Computed values

Q: What does DFT-r2SCAN give for substitutional Ir on the Ti site in amorphous TiN (mean over sites) (remark: not checked against measurements; a learned potential made the glass; only 1 site gave a value; sites were chosen for an easy hop of the host's atom)?
A: The defect-pair binding energy with a neighbouring V_Ti (positive: attractive, negative: repulsive) is 0.00 eV and the ΔE_a vs Ti self-diffusion, vacancy hop (barrier difference − binding) is -0.07 eV.

Q: What does RPBE on r²SCAN geometries give for Ge on Ti's site in amorphous Ti42Si8N50 (mean over sites) (remark: not checked against measurements; a learned potential made the glass; some hops don't start from their lowest state; sites were chosen for an easy hop of the host's atom)?
A: The defect-pair binding energy with a neighbouring V_Ti (positive: attractive, negative: repulsive) is 0.34 eV.

Task: estimate the RPBE on r²SCAN geometries result for substitutional Ga on the Ti site in amorphous Ti42C17N41 (mean over sites) (remark: not checked against measurements; a learned potential made the glass; sites were chosen for an easy hop of the host's atom).
Answer: defect-pair binding energy with a neighbouring V_Ti (positive: attractive, negative: repulsive) 0.30 eV

Q: What does DFT-r2SCAN give for substitutional Cu on the Ti site in amorphous TiN (mean over sites) (remark: not checked against measurements; a learned potential made the glass; only 2 sites gave a value; sites were chosen for an easy hop of the host's atom)?
A: The defect-pair binding energy with a neighbouring V_Ti (positive: attractive, negative: repulsive) is -0.01 eV.

Q: What does RPBE on r²SCAN geometries give for substitutional Ag on the Ti site in amorphous Ru50Ti50 (mean over sites) (remark: not checked against measurements; a learned potential made the glass; only 1 site gave a value; sites were chosen for an easy hop of the host's atom)?
A: The defect-pair binding energy with a neighbouring V_Ti (positive: attractive, negative: repulsive) is 0.13 eV and the migration energy for exchange with a neighbouring Ti vacancy is 0.56 eV.